DFT results

Task: estimate the r2SCAN+rVV10 result for Y5SbTe4 [I4/m].
Answer: volume 29.1 Å^3/atom

Task: estimate the r2SCAN+rVV10 result for KSbP$_{2}$S$_{6}$(10$\bar{2}$) [P2$_{1}$].
Answer: E$_{surf}$ 0.26 J m⁻²

Task: estimate the HSE06 result for Sc$_{2}$TeSe$_{2}$ [Fddd].
Answer: calculated direct band gap 0.84 eV, ρ 4.74 g/cm³ and energy relative to competing phases 14 meV atom⁻¹

Q: What does r2SCAN give for the (110) surface of KZnScS3 [Cmcm]?
A: The E$_{surf}$ is 0.51 J m⁻².

Q: What does r2SCAN give for MgZn$_{7}$Se$_{8}$ [F$\bar{4}$3m]?
A: The bulk elastic modulus is 63 GPa.

Task: estimate the r2SCAN result for Hf$_{5}$O$_{2}$(112) [C2/c].
Answer: E$_{surf}$ 1.92 J m⁻²

Task: estimate the PBE0 result for KSr7Mg16O24 [Cm] (remark: the magnetic order is undecided).
Answer: maximum local moment m$_{max}$ 0.72 Bohr magnetons and spontaneous magnetization 0.02 T

Q: What does r2SCAN give for NiRuS$_{4}$(010) [P2$_{1}$/c]?
A: The E$_{ad}$ (intact CH$_{4}$, r2SCAN) is -0.17 eV.